{"compound": "Pnma CoB(110) on Fm-3m SnTe(100)", "method": "r2SCAN+rVV10", "remark": "this method failed a lab check: work of separation", "work of separation [J/m²]": 1.78}
{"compound": "Fm-3m TiC(100)/F-43m ScAuSn(100)", "method": "r2SCAN+rVV10", "remark": "this method failed a lab check: work of separation", "work of separation [J/m²]": 1.46}
{"compound": "Pnma Sb2Se3(101)/P-43m Cu3TaS4(110)", "method": "r2SCAN+rVV10", "work of separation [J/m²]": 0.488, "shortest distance across [Å]": 2.31, "interface dipole [eV]": -0.0981}
{"compound": "Fm-3m BaSe(100)/Fm-3m PbS(100)", "method": "r2SCAN+rVV10", "work of separation [J/m²]": 0.484, "shortest distance across [Å]": 3.20, "interface dipole [eV]": -0.668}
{"compound": "P4/nmm SnO(001)/Fm-3m AgCl(100) heterointerface", "method": "r2SCAN+rVV10 with HSE06 band edges", "valence offset (film less substrate) [eV]": 0.950, "conduction offset (film less substrate) [eV]": -1.17}
{"compound": "Fm-3m TiN(100)/I4/m Ti4O5(001)", "method": "r2SCAN+rVV10", "work of separation [J/m²]": 3.00, "shortest distance across [Å]": 2.04, "contact potential [eV]": 0.749}
{"compound": "P-3m1 La2O3(0001) on P63/mmc WSe2(0001)", "method": "r2SCAN+rVV10", "work of separation [J/m²]": 0.350, "shortest distance across [Å]": 3.13, "interface dipole [eV]": 0.0143}
{"compound": "I4/mcm Hf2Ge(112) on Pnma TcP3(100)", "method": "r2SCAN+rVV10 with HSE06 band edges", "remark": "this method failed a lab check: a barrier's change between two metals on one substrate", "electron barrier [eV]": 0.240, "hole barrier [eV]": 0.710}